Simulation summary

rev-vdW-DF2 predicts that Ta(CH3)2(NH2)Cl2 adsorbed on the nitrogen-terminated (10-11) face of epsilon-phase TaN (remark: some starts fell apart, so it may be short-lived) has a shortest Ta–N bond length between adsorbate and surface of 2.22 Å, a minimum Ta(ads)-Ta(surf) bond distance of 2.93 Å, a shortest C–Ta bond length between adsorbate and surface of 2.37 Å, a shortest H–Ta bond length between adsorbate and surface of 2.11 Å, a shortest Cl–Ta bond length between adsorbate and surface of 2.42 Å and a shortest N–Ta bond length between adsorbate and surface of 2.16 Å.